DFT results

Task: estimate the DFT-HSE06 result for KLi₆BiO₆ [R-3m, rhombohedral].
Answer: magnetic moment per atom 0.00 μ_B/atom

Task: estimate the DFT-r2SCAN result for KTi₂OTe₂ [P4/mmm, tetragonal].
Answer: magnetic moment per atom 0.00 μ_B/atom